Simulation summary

When the band of the rock of CH3 bonded to Si (mixed with the antisymmetric Si-C stretch of CH3 bonded to Si; the 2nd highest in wavenumber of 3 such; 2 modes per cell) at the reacting site before the step O-SiMe3* + BCl3 → O-BCl2* + SiMe3Cl (earlier: SiMe3(NMe2) binds at O-H and loses NMe2 as HNMe2) on hydroxylated (101) face of α-cristobalite SiO<sub>2</sub> with 4.9 OH nm⁻² present as single silanols (1.6 nm² cell) is calculated with r2SCAN+rVV10 (remark: not checked against measurements), the infrared intensity (per cell, field normal to the surface) is 0.3 km/mol.